[DD-PBE0 on HSE06 geometries] baddeleyite-type hafnium dioxide, carbon at the oxygen position next to zirconium at the hafnium position, charge -1, spin 1/2, on the O site with 4 Hf at a mean 2.20 Å, about C1 symmetry, nucleus: Hf with 6 O at 2.04 to 2.27 Å and 1 C at 2.27 Å, 2.27 Å from the atom with the most spin (remark: this charge is never the stable one): net spin on the atom (in its Voronoi cell) = 0.084 electrons
[r2SCAN on HSE06 geometries] 4H-carborundum, molybdenum at the silicon position, 4H polytype, charge 0, spin 1, on the quasi-cubic site of Si, about C3v symmetry, nucleus: C with 4 Si at 1.88 to 1.89 Å, 4.86 Å from the atom with the most spin, mean of 3 alike: net spin on the atom (in its Voronoi cell) = 0.004 electrons
[HSE06 hybrid DFT] diamond cubic elemental silicon, gold substitutional next to iron in an interstitial position, charge 0, spin 3/2, about Cs symmetry, nucleus: Si with 3 Si at 2.33 to 2.34 Å, 1 Au at 2.42 Å and 1 Fe at 2.91 Å, 2.91 Å from the atom with the most spin: net spin on the atom (in its Voronoi cell) = 0.029 electrons, net s spin on the atom (in its PAW sphere) = 0.006 electrons, net p spin on the atom (in its PAW sphere) = 0.011 electrons
[DD-PBE0 on HSE06 geometries] cubic yttrium(III) oxide (Ia-3, cubic), nitrogen at the oxygen position next to nitrogen at the oxygen position, charge -1, spin 1/2, about C2 symmetry, nucleus: Y with 5 O at 2.25 to 2.35 Å and 1 N at 2.35 Å, 2.35 Å from the atom with the most spin, mean of 2 alike (remark: this charge is never the stable one): net spin on the atom (in its Voronoi cell) = 0.027 electrons